DFT results

r2SCAN+rVV10 run on In2P2Se3S5 (#3), (001) slab finished: CBM depth below vacuum (semi-local functional) = 4.37 eV, ionisation potential from a semi-local functional = 6.49 eV